Simulation summary

We ran HSE06-D3(BJ)//r2SCAN+rVV10 on the reaction Ru(cymene)(chd·H)* + H2 → Ru(chd·H)(H2)* + cymene (with the co-reactant's H-H bond parted) on amorphous HfO2 with 6.7 OH per nm², carrying the product of O-H* + Ru(cymene)(chd) → O-Ru(cymene)(chd·H)* (1.19 nm² cell) (remark: not checked against measurements; a structure isn't fully relaxed; one patch of a glass that a learned potential made) and found that its reaction energy (from the separated reactants to the adsorbed products) is -0.09 eV, its reaction energy (from the separated reactants to the separated products) is 0.86 eV, its reaction energy (from the separated reactants to the separated products, with the surface annealed) is 0.34 eV and its desorption energy of the gaseous product is 0.95 eV.